Within r²SCAN+D3(BJ), I replacing Te (site 1 of 7) in Bi3Sb3S2Te7 in P1 (1 out of 14) is found to have a calculated maximum bandgap in the neighbourhood of the Fermi energy of 0.579 eV and a calculated energy separation between the highest filled and lowest empty states of 0.000 eV.
Within DD-r²SCANH, In2Al3PAs4 in R3m is found to have a calculated maximum bandgap in the neighbourhood of the Fermi energy of 1.613 eV and a calculated energy separation between the highest filled and lowest empty states of 1.613 eV.
Within r²SCAN+D3(BJ)-ATM, As replacing S in Ga2S2Te in I41md (1 out of 12) is found to have a calculated maximum bandgap in the neighbourhood of the Fermi energy of 1.978 eV and a calculated energy separation between the highest filled and lowest empty states of 0.000 eV.
Within HISS, the neutral N self-interstitial in In3GaN4 in P-4m2 (cell size N_atoms = 32) (remark: doubtful) is found to have a calculated maximum bandgap in the neighbourhood of the Fermi energy of 0.648 eV.
A neutral vacant S site (next to 2 Pd and 1 S) in PtPdS4 in P21/c (cell size N_atoms = 24) was studied in revPBE0 (remark: doubtful), where its calculated maximum bandgap in the neighbourhood of the Fermi energy equals 1.331 eV.
Within r²SCAN, Na2AgSbBr6 in R3 is found to have a calculated maximum bandgap in the neighbourhood of the Fermi energy of 2.212 eV and a calculated energy separation between the highest filled and lowest empty states of 2.212 eV.
Ga3Al3N2P4 in Pm was studied in HSE06, where its calculated maximum bandgap in the neighbourhood of the Fermi energy equals 1.082 eV and its calculated energy separation between the highest filled and lowest empty states equals 1.082 eV.
Experiment gives undoped GeO2 (rutile, P42/mnm) a band gap of 4.68 eV. B replacing Ge in rutile germanium dioxide in P42/mnm (B doping level: 25%) was studied in r²SCAN+D3(BJ), where its calculated maximum bandgap in the neighbourhood of the Fermi energy equals 2.295 eV and its calculated energy separation between the highest filled and lowest empty states equals 0.000 eV.
Within r²SCAN, Ca2BiSbO6 in R3 is found to have a calculated maximum bandgap in the neighbourhood of the Fermi energy of 2.994 eV and a calculated energy separation between the highest filled and lowest empty states of 2.994 eV.
Within HLE16, a neutral B vacancy in LiYB4H16 in P-42m (44-atom cell) is found to have a calculated maximum bandgap in the neighbourhood of the Fermi energy of 4.211 eV and a calculated energy separation between the highest filled and lowest empty states of 1.585 eV.
A neutral Ge-on-Te antisite defect in a sheet of GeRhTe3 (cell size N_atoms = 30) was studied in vdW-DF-C09, where its calculated maximum bandgap in the neighbourhood of the Fermi energy equals 0.398 eV and its calculated energy separation between the highest filled and lowest empty states equals 0.398 eV.
Within DD-PBE0, Sc replacing W in WAlO4 in C2/m (1 out of 6) (remark: doubtful) is found to have a calculated maximum bandgap in the neighbourhood of the Fermi energy of 1.835 eV.
Within HSE06, K2PbCr2O8 in R-3m is found to have a calculated maximum bandgap in the neighbourhood of the Fermi energy of 3.622 eV and a calculated energy separation between the highest filled and lowest empty states of 3.622 eV.
Sc6MoO12 in R-3 was studied in GGA-PBEsol, where its calculated maximum bandgap in the neighbourhood of the Fermi energy equals 2.496 eV and its calculated energy separation between the highest filled and lowest empty states equals 2.496 eV.
Within r²SCAN+D3(BJ), Se replacing N (site 3 of 3) in Mg2LaNbN4 in Pmn21 (1 out of 16) is found to have a calculated maximum bandgap in the neighbourhood of the Fermi energy of 1.514 eV and a calculated energy separation between the highest filled and lowest empty states of 0.489 eV.
Within r²SCAN, a neutral H interstitial in Fr2MgH4 in I4/mmm (35-atom cell) is found to have a calculated maximum bandgap in the neighbourhood of the Fermi energy of 2.481 eV and a calculated energy separation between the highest filled and lowest empty states of 0.821 eV.